Simulation summary

Co(OH)Cl (P63mc) by r²SCAN+rVV10 -> computed least direct gap 1.84 eV
SiAsH (P213) by HSE06 -> computed least direct gap 2.93 eV
Sr2HfSnN4 (R-3m) by HSE06 -> computed least direct gap 2.56 eV
Ba2AgReO6 (R-3) by HSE06 -> computed least direct gap 2.67 eV